First-principles data

Task: estimate the PBEsol result for randomly placed I atoms on Ru sites in Ru (P63/mmc) (6.2 per 100 lattice sites).
Answer: atomic RMSD from ideal lattice sites 0.08 Å and peak principal strain w.r.t. the perfect crystal of equal volume, any cell, error up to 2 percentage points 0.6 %

Task: estimate the r2SCAN with half a core hole result for an O atom (neighbours Ga at 1.84 Å (which has 4 O), Ga at 1.87 Å (5 O), Ga at 1.91 Å (4 O)) in a-In-Ga-O (cation ratio In:Ga = 1:2) (no defects, quench #8, broadening = 1 eV, energy calibrated to expt. ZnO peak) (remark: such values missed their lab check; a learned potential made the glass).
Answer: oxygen K-edge XAS onset (0.25 Mb cross-section threshold) 533.70 eV, absorption-weighted mean photon energy ⟨E⟩ at the O K edge from 528 to 548 eV 539.46 eV, position of the 1st of 2 absorption peaks at the O K edge 536.8 eV and position of the 2nd of 2 oxygen K-edge absorption peaks 547.3 eV

Task: estimate the r2SCAN result for a Zn substitutional on Ga in beta-gallium(III) oxide (C2/m) (4-fold O-coordinated Ga site, mean distance 1.84 Å, total magnetic moment 1 μB for q = 0 and 0 μB for q = -1, metastable configuration for q = -1) (remark: from an extrapolated curve; such barriers missed their lab check, and real ones can be far lower).
Answer: ΔE_b for e⁻ capture (Marcus), initial charge state 0 2.25 eV

Task: estimate the r2SCAN ΔSCF on HSE06 geometries result for an O atom (bonded to 4 Hf at 2.08 to 2.27 Å; 2.6 Å from the defect's centre; 2.5 Å into the monoclinic HfO2 from the interface) at an O vacancy (charge +2; 3.4 Å into the monoclinic HfO2 from the interface) in a stack of monoclinic HfO2(001) film on an amorphous SiO2 substrate (remark: atoms' shifts narrowly missed their lab check; one small model of the interface; atoms move off their sites; the defect has rebonded away from its first site).
Answer: shift in the oxygen 1s binding energy from its average in the interior of the monoclinic HfO2 in the structure without the defect 1.01 eV

Q: What does ωB97M-V//ωB97X-D3(BJ) give for the gas-phase protolysis InF3 + HBr → InBrF2 + HF?
A: The enthalpy change of the reaction at 298 K is -79.2 kJ/mol, the Gibbs free energy of the products relative to the reactants at 100 °C and 1 bar is -80.5 kJ/mol, the Gibbs free energy of the products relative to the reactants at 200 °C and 1 bar is -80.7 kJ/mol, the Gibbs free energy of the products relative to the reactants at 300 °C and 1 bar is -80.9 kJ/mol and the Gibbs free energy of the products relative to the reactants at 400 °C and 1 bar is -81.2 kJ/mol.

Task: estimate the PBE0-D3(BJ) on r2SCAN+rVV10 geometries result for the reaction Si-N + HCl → Si-Cl + H-N of one molecule with one Si-N bond in a-SiCN:H (21 at.% H, Si46N32C26H28) (at one 1.71 Å bond picked for a low transition state and as typical, with the attacked Si bonded to 1 H and 3 N, and the leaving N to 1 H and 2 Si at angles of 92° and 131° to the bond) (remark: the same calculation in r2SCAN+rVV10 missed its lab check on reaction energies; the glass is a bond-switching model; this glass's gap and easiest reactions may be those of defects; the attacked bond doesn't fully break).
Answer: reaction energy relative to the gas-phase molecule and the pristine glass (negative = exothermic) -1.29 eV

Q: What does r2SCAN give for a Cu substitutional on La in hexagonal lanthana (net magnetization 0 μB (q = 0), 1 μB (q = -1)) (remark: it has rearranged away from the named sites; such values missed their lab check)?
A: The PL band width W(0 K) for electron capture by the 0 state is 0.52 eV.

Q: What does ωB97M-V/SMD//B3LYP-D4 give for the aqueous cleavage of the Si-O bond of Si(OSiH3)(OH)2-OH (a cluster model of SiO2) by HF with HCl (3 further explicit waters, etchant at 1 mol/L, its parts already together, associative path) (remark: this method missed its lab check; the change with temperature is unreliable)?
A: The ΔG‡(80 °C, largest rise from reactants or any earlier minimum) is 67.1 kJ/mol and the per-bond log10 TST rate (rate in s⁻¹) for 1 M preassociated etchant at T = 80 °C is 2.9.

Task: estimate the rev-vdW-DF2 result for the CH2CC* → CHCC* + H* step on a θ-CuAl2(101) slab with mixed Al/Cu termination (remark: the surface itself rearranges; the barrier may be far too high, as the path may not begin at the reactant's lowest pose).
Answer: d(C–H) at the transition state for the bond being cleaved 1.73 Å, ν‡ (magnitude of the imaginary frequency, fixed slab) 780 cm^-1, net QTAIM charge on the adsorbate in the transition state -2.03 e and change in forward activation energy on including zero-point energy -0.22 eV

Q: What does r2SCAN give for Ge_i in amorphous Ta2O5 (charge: +4, configurational average over supercells) (remark: a learned potential made the glass)?
A: The Bader charge of Ge at the migration saddle point is 2.49 e, the total spin moment at the transition state (TS) of the hop is 0.0 μ_B, the d_NN(Ge) at the migration transition state is 1.74 Å and the network deformation energy of the glass in the activated state of the diffusion hop is 8.65 eV.

Q: What does r2SCAN+rVV10 give for the reaction Sn(CF3COO)* + 3 F* → Sn vacancy + SnF3(CF3COO)(g) at a top Sn atom (originally bonded to 6 F) on SnF4(001) (1.65 nm² cell) (remark: not checked against measurements)?
A: The energy cost of releasing the etch product from the surface into the gas phase is 4.41 eV.

Task: estimate the r2SCAN+rVV10 result for hydroxyl-terminated anatase TiO2(001) (4.7 μ1-OH nm⁻²) after HF adsorption at 4.7 nm⁻² (1.28 nm² slab cell) (remark: a rebuilt layer, which a real surface needn't reach).
Answer: E_VBM − E_vac for the upper half of the slab -7.07 eV and lowest unoccupied state in the upper half of the slab, referenced to the vacuum level -4.37 eV

Q: What does r2SCAN+rVV10 give for fluorinated monoclinic HfO2(-111) (restructured, F-bearing) after a surface uptake of 3.1 HF nm⁻² (1.31 nm² slab cell) (remark: a rebuilt layer, which a real surface needn't reach)?
A: The E_VBM − E_vac for the upper half of the slab is -9.12 eV and the lowest unoccupied state in the upper half of the slab, referenced to the vacuum level is -3.55 eV.

Q: What does PBEsol give for the band of the rock of CH3 bonded to Si (the highest in wavenumber of 3 such; 2 modes per cell) at the reacting site before the step O-H* + O-SiMe2(NMe2)* → (O)2SiMe2* + HNMe2 (earlier: SiMe2(NMe2)2 binds at O-H and loses NMe2 as HNMe2) on amorphous InGaZnO4 slab bearing 6.9 OH per square nanometer of surface (1.2 nm² per periodic cell) (remark: not checked against measurements; one small patch, and a learned potential made the glass; rough, from few k-points)?
A: The in-plane IR intensity per cell (x + y) is 240 km/mol.

Q: What does rev-vdW-DF2 give for an ordered monolayer of the phosphonic acid C12H27O3P (R-PO(OH)2 → RPO3H* + ½ H2, R = dodecyl) on bare Nb(110) surface (5.21 molecules per square nanometre, with 2 in the computational cell) (remark: this kind of calculation missed its lab check; such tilts were far too large)?
A: The avg. tail tilt vs. surface normal is 25.5 degrees.

Q: What does HSE06 give for Os on Al's site in α-Al2O3 (R-3c) (charge +3, spin 1, about C1 symmetry, nucleus: Os with 6 O at 1.83 to 1.96 Å, part of the defect and with the most spin) (remark: transition-metal guests' couplings missed their lab check; much of the isotropic part may be the PAW potential's error; the PAW potential made test molecules' isotropic parts too large; the orbital term is left out, and may be large; the isotropic part lacks core polarization; in a test radical the isotropic part was over 25% off the all-electron value)?
A: The smallest-magnitude principal value of the ¹⁸⁹Os hyperfine tensor is -256 MHz, the principal Os-189 HFCC of intermediate magnitude is -350 MHz and the ¹⁸⁹Os A-tensor principal component (largest in magnitude) is -381 MHz.